Simulation summary

crystal	space group	case	theory	result
hexagonal Ti5Ge3	P63/mcm, no. 193	+3% [0001] uniaxial strain	DFT-PBEsol	electronic density of states near the Fermi level (within about 0.4 eV) 0.791 states/eV per atom; ΔE vs. the undeformed cell 10.55 meV/atom; stress along the uniaxial loading direction (positive for tension) 6.986 GPa
WMoS2Se2	P3m1	at 1 GPa	DFT-PBE	hole effective mass (harmonic mean over directions) 0.761 m_e
NiCu4Sn	P63mc	-	DFT-PBE	cell volume per atom 13.6 Å3/atom
monoclinic RhSi	P21/c, no. 14	-	DFT-PBE	electronic density of states near the Fermi level (within about 0.2 eV) 0.094 states/eV per atom